First-principles data

DFT-HSE06 run on AuPdRhZr (Pmmm, no. 47) finished: density of electronic states g(E) within roughly 0.2 eV on either side of the Fermi level = 0.127 states/eV per atom
rVV10 run on In₃Te₄ (R3̄m, no. 166), +1% biaxial strain in the (0001) plane, other dimensions held finished: density of electronic states g(E) within roughly 0.2 eV on either side of the Fermi level = 0.283 states/eV per atom, E(ε) − E(0) = 1.819 meV per atom, mean in-plane stress (negative in compression) = 0.872 GPa
r²SCAN+rVV10 run on As5P3 (P3m1) finished: density of electronic states g(E) within roughly 0.2 eV on either side of the Fermi level = 0.122 states/eV per atom
DFT-PBEsol run on CuGeSbTe (R3m, no. 160), +3.6% shear strain between [0001] and [11-20] finished: density of electronic states g(E) within roughly 0.2 eV on either side of the Fermi level = 0.208 states/eV per atom, mean Fermi velocity ⟨vF⟩ = 5.141 10⁵ m/s, E(ε) − E(0) = 2.336 meV per atom, shear stress τ = 0.776 GPa
DFT-r2SCAN run on Ru (ruthenium metal), -3% uniaxial strain along [11-20] finished: density of electronic states g(E) within roughly 0.2 eV on either side of the Fermi level = 0.768 states/eV per atom, mean Fermi velocity ⟨vF⟩ = 6.847 10⁵ m/s, σ_uniaxial (tensile > 0) = -18.41 GPa
MS-B86bl run on Ni₂RuW (I4̄m2, no. 119) finished: density of electronic states g(E) within roughly 0.2 eV on either side of the Fermi level = 0.808 states/eV per atom, mean Fermi velocity ⟨vF⟩ = 2.965 10⁵ m/s
DFT-PBEsol run on IrNaF₆ (R3̄, no. 148), -1.5% uniaxial strain along [1-100] finished: density of electronic states g(E) within roughly 0.2 eV on either side of the Fermi level = 0.956 states/eV per atom, electron spin polarization in an energy window around EF = -100 %, largest atomic spin magnetic moment = 0.994 Bohr magnetons, E(ε) − E(0) = 0.006 meV per atom, σ_uniaxial (tensile > 0) = -0.085 GPa
DFT-r2SCAN run on MoRh6Sn (P4/mmm) finished: density of electronic states g(E) within roughly 0.2 eV on either side of the Fermi level = 0.634 states/eV per atom
SCAN run on MgBa (Imma, no. 74) finished: density of electronic states g(E) within roughly 0.2 eV on either side of the Fermi level = 0.986 states/eV per atom, mean Fermi velocity ⟨vF⟩ = 3.921 10⁵ m/s
vdW-DF-cx run on Nb₅Zr (Cmmm, no. 65), at 7.5 GPa finished: density of electronic states g(E) within roughly 0.2 eV on either side of the Fermi level = 1.501 states/eV per atom
r²SCAN+rVV10 run on Ni₃Nb₂Mg (P4/mmm, no. 123), +1.6% biaxial strain in the (001) plane, other dimensions held finished: density of electronic states g(E) within roughly 0.2 eV on either side of the Fermi level = 0.746 states/eV per atom
r²SCAN+D3(BJ) run on NbWSSe3 (P3m1), +0.8% biaxial strain in the (0001) plane finished: density of electronic states g(E) within roughly 0.2 eV on either side of the Fermi level = 0.511 states/eV per atom, E(ε) − E(0) = 1.877 meV per atom, mean in-plane stress (negative in compression) = 1.831 GPa
DFT-r2SCAN run on Sn₂CuSb (R3m, no. 160) finished: density of electronic states g(E) within roughly 0.2 eV on either side of the Fermi level = 0.461 states/eV per atom, Drude plasma energy ħω_p averaged over directions = 7.554 eV, ωp (basal plane) = 6.554 eV, ħω_p,c = 9.236 eV, bulk resistivity × MFP, directional mean = 9.672 10⁻¹⁶ Ω m², ab-plane ρ × λ = 13.13 10⁻¹⁶ Ω m²
DFT-HSE06 run on Al₂CuPt₃ (P3m1, no. 156), +3.6% biaxial strain in the (0001) plane finished: density of electronic states g(E) within roughly 0.2 eV on either side of the Fermi level = 0.353 states/eV per atom, E(ε) − E(0) = 25.40 meV per atom, mean in-plane stress (negative in compression) = 6.783 GPa
DFT-r2SCAN run on Z phase (CrNbN), -1% uniaxial strain along [001] finished: density of electronic states g(E) within roughly 0.2 eV on either side of the Fermi level = 0.366 states/eV per atom, E(ε) − E(0) = 1.668 meV per atom, σ_uniaxial (tensile > 0) = -4.858 GPa
PBEsol+SOC run on OsSi₂ (osmium disilicide) (Fm3̄m, no. 225), on the lattice of FeSi2 finished: density of electronic states g(E) within roughly 0.2 eV on either side of the Fermi level = 0.529 states/eV per atom
DFT-HSE06 run on Al₂NP (P4̄m2, no. 115), -1.6% uniaxial strain along [100] (remark: doubtful: the average over energy may be far from the value at the Fermi level itself, and can even change the other way) finished: density of electronic states g(E) within roughly 0.2 eV on either side of the Fermi level = 0.052 states/eV per atom
DFT-PBEsol run on La₂Ge₂Se (R3̄m, no. 166) finished: density of electronic states g(E) within roughly 0.2 eV on either side of the Fermi level = 0.365 states/eV per atom
DFT-HSE06 run on Sn₂AgNi₂Pd (Cmmm, no. 65) finished: density of electronic states g(E) within roughly 0.2 eV on either side of the Fermi level = 0.391 states/eV per atom, Hill-averaged shear modulus GH = 37.33 GPa, E_Hill = 100.9 GPa, VRH Poisson's ratio = 0.351, longitudinal sound velocity vl (polycrystalline) = 4.302 km s⁻¹, aggregate shear-wave velocity VS = 2.059 km s⁻¹
LDA+SOC run on Zn₃Al (Pm3̄m, no. 221), on the lattice of AlPd3 finished: density of electronic states g(E) within roughly 0.2 eV on either side of the Fermi level = 0.294 states/eV per atom, mean Fermi velocity ⟨vF⟩ = 13.65 10⁵ m/s
DFT (LDA) run on TiZrGeSe6 (R3) finished: density of electronic states g(E) within roughly 0.2 eV on either side of the Fermi level = 0.425 states/eV per atom
optB86b-vdW run on Lu₃GeSe₂ (Immm, no. 71), on the lattice of Sc3GeSe2 finished: density of electronic states g(E) within roughly 0.2 eV on either side of the Fermi level = 0.243 states/eV per atom
DFT-HSE06 run on In3As2 (R-3m) finished: density of electronic states g(E) within roughly 0.2 eV on either side of the Fermi level = 0.230 states/eV per atom
DFT-HSE06 run on AgRu (Pm3̄m, no. 221) finished: density of electronic states g(E) within roughly 0.2 eV on either side of the Fermi level = 1.251 states/eV per atom, mean Fermi velocity ⟨vF⟩ = 4.334 10⁵ m/s
r²SCAN+rVV10+SOC run on Sc4AsSb2Bi (P2/m), -3.6% biaxial strain in the (001) plane finished: density of electronic states g(E) within roughly 0.2 eV on either side of the Fermi level = 0.176 states/eV per atom
DFT-r2SCAN run on PbSn₃Co₂ (Fmm2, no. 42) finished: density of electronic states g(E) within roughly 0.2 eV on either side of the Fermi level = 0.499 states/eV per atom
DFT-PBEsol run on AlCuPtIr (Pmmm, no. 47) finished: density of electronic states g(E) within roughly 0.2 eV on either side of the Fermi level = 0.416 states/eV per atom, mean Fermi velocity ⟨vF⟩ = 4.112 10⁵ m/s, Hill-averaged shear modulus GH = 77.20 GPa, E_Hill = 208.9 GPa, VRH Poisson's ratio = 0.353, longitudinal sound velocity vl (polycrystalline) = 4.776 km s⁻¹
DFT-r2SCAN run on CuNiSb₂ (P3̄m1, no. 164), -2% biaxial strain in the (11-20) plane finished: density of electronic states g(E) within roughly 0.2 eV on either side of the Fermi level = 0.351 states/eV per atom, mean Fermi velocity ⟨vF⟩ = 7.740 10⁵ m/s, E(ε) − E(0) = 7.787 meV per atom, mean in-plane stress (negative in compression) = -3.547 GPa
DFT (LDA) run on Ga₂ZnBaSi (I4̄m2, no. 119) finished: density of electronic states g(E) within roughly 0.2 eV on either side of the Fermi level = 0.284 states/eV per atom
optB88-vdW run on HfMoN (P4/nmm) finished: density of electronic states g(E) within roughly 0.2 eV on either side of the Fermi level = 0.384 states/eV per atom
MS0 run on Ga₃Rh₂Y (P6/mmm, no. 191) finished: density of electronic states g(E) within roughly 0.2 eV on either side of the Fermi level = 0.528 states/eV per atom
DFT-PBEsol run on Pr₂LiO₃H (Immm, no. 71) finished: density of electronic states g(E) within roughly 0.2 eV on either side of the Fermi level = 2.095 states/eV per atom, electron spin polarization in an energy window around EF = 99.74 %, largest atomic spin magnetic moment = 1.871 Bohr magnetons